{"formula": "Th2ReC3", "sg": "Immm", "xc": "r2SCAN", "bulk modulus [GPa]": 187}
{"formula": "ScVCl2F4", "sg": "P1", "xc": "r²SCAN+U", "bulk modulus [GPa]": 33}
{"formula": "BaGdTh₂As₄", "sg": "Imma", "xc": "r²SCAN+rVV10", "bulk modulus [GPa]": 77}
{"formula": "GdCoC2", "sg": "Amm2", "xc": "r2SCAN", "bulk modulus [GPa]": 173}
{"formula": "Bi2HgTe3", "sg": "R-3m", "xc": "r²SCAN+rVV10", "bulk modulus [GPa]": 22}
{"formula": "K₃Ni₄F₁₂", "sg": "Im3̄m", "xc": "r2SCAN", "bulk modulus [GPa]": 98}
{"formula": "GdIrSn", "sg": "P6̄2m", "xc": "PBE", "bulk modulus [GPa]": 115}
{"formula": "Heusler ScCo₂Ga", "xc": "r2SCAN", "bulk modulus [GPa]": 166}
{"formula": "terlinguaite (Hg₂OCl)", "xc": "r²SCAN+rVV10", "bulk modulus [GPa]": 62}
{"formula": "ordered Mg₀.₅Cd₀.₅VO₃", "sg": "P2₁/m", "xc": "r2SCAN", "bulk modulus [GPa]": 103}
{"formula": "YbOs2", "sg": "P63/mmc", "xc": "r2SCAN", "bulk modulus [GPa]": 217}
{"formula": "CsAg₂TaTe₄", "sg": "P2", "xc": "r2SCAN", "bulk modulus [GPa]": 13}
{"formula": "SrAg4Sb2", "sg": "R-3m", "xc": "r2SCAN", "bulk modulus [GPa]": 58}
{"formula": "sodium gadolinium sulfide (NaGdS₂)", "sg": "R3̄m", "xc": "PBE", "bulk modulus [GPa]": 43}
{"formula": "VMo4GeB2", "sg": "I4/mcm", "xc": "r2SCAN", "bulk modulus [GPa]": 267}
{"formula": "Re₅Ru₂B₄", "sg": "R3̄m", "xc": "r2SCAN", "bulk modulus [GPa]": 358}
{"formula": "RbNb₂MoRe₃Te₆", "sg": "Pm", "xc": "r2SCAN", "bulk modulus [GPa]": 21}
{"formula": "NaPd₂AlO₆", "sg": "C2", "xc": "r²SCAN+rVV10", "bulk modulus [GPa]": 71}
{"formula": "Lu2CuPS2", "sg": "C2/m", "xc": "r2SCAN", "bulk modulus [GPa]": 76}
{"formula": "Tl₂MnGeTe₄", "sg": "I4̄2m", "xc": "r2SCAN", "bulk modulus [GPa]": 24}
{"formula": "KSrGa₂Sn₂", "sg": "P6₃/mmc", "xc": "r2SCAN", "bulk modulus [GPa]": 32}
{"formula": "LiCoNiSi", "sg": "F4̄3m", "xc": "r2SCAN", "bulk modulus [GPa]": 159}
{"formula": "CaCdSi₂O₆", "sg": "C2/c", "xc": "r2SCAN", "bulk modulus [GPa]": 102}
{"formula": "KAu₂Zn₃", "sg": "P6/mmm", "xc": "r2SCAN", "bulk modulus [GPa]": 61}
{"formula": "PdPtSi", "sg": "I4̄m2", "xc": "PBE", "bulk modulus [GPa]": 183}
{"formula": "vanadium monoxide (VO)", "sg": "Pm3̄m", "case": "no spin", "xc": "PBE", "bulk modulus [GPa]": 258}
{"formula": "Sc2AlSiB2C2", "sg": "P3m1", "xc": "r2SCAN", "bulk modulus [GPa]": 176}
{"formula": "BaAgCuO₄", "sg": "Amm2", "xc": "r²SCAN+rVV10", "bulk modulus [GPa]": 69}
{"formula": "CeIr₂", "sg": "Fd3̄m", "xc": "r2SCAN", "bulk modulus [GPa]": 207}
{"formula": "Sm₂Ni₂Zn", "sg": "Immm", "xc": "PBE", "bulk modulus [GPa]": 81}
{"formula": "VCo3", "sg": "Pm-3m", "xc": "r2SCAN", "bulk modulus [GPa]": 223}
{"formula": "AuScF₆", "sg": "P1̄", "xc": "r²SCAN+rVV10", "bulk modulus [GPa]": 25}